- Y2MgS3 [I4/mmm, tetragonal]: r2SCAN meta-GGA minimum Mg–S interatomic distance 2.58 Å, minimum Y–S interatomic distance 2.73 Å
- PtSbS4 [C2/m, monoclinic]: r2SCAN+rVV10 minimum Pt–S interatomic distance 2.39 Å, minimum Sb–S interatomic distance 2.62 Å